DFT results

## cubic Ge5C3 (space group P-43m)
LDA results
empirical Vickers hardness estimate: 15.06 GPa
longitudinal wave speed cL in a polycrystal: 6.885 km s⁻¹
polycrystalline shear wave velocity: 4.144 km s⁻¹
elastic-constant Debye temperature TD: 562.6 K